Simulation summary

We ran hybrid DFT (HSE06) on the (11-20) surface of trigonal Co2Ni7 intermetallic [P-31m] (d_slab = 4.2 Å) (remark: doubtful: the run may have ended in a false, metastable or unconverged electronic or spin state) and found that its electron work function is 4.26 eV.